Simulation summary

Crystal  Space group  System  Method  Result  observed
Th2Ag  I4/mcm, tetragonal  (321) slab  r²SCAN+rVV10  surface formation energy 1.42 J/m²  -
K2ThO3  C2/c  -  r2SCAN  calculated density 5.33 g/cm³; energy above the lowest-energy combination of other phases -85 meV per atom; atomization energy per atom 5.51 eV per atom  density = 5.4 g/cm³ (monoclinic, Li2TiO3 type, experimental density)
NbCu  Cmcm, orthorhombic  -  r²SCAN+rVV10  formation energy 0.06 eV per atom  -
ordered Ag2Cd0.125Zn0.875SiSe4  I-4, tetragonal  -  r²SCANh  formation energy -0.52 eV per atom  -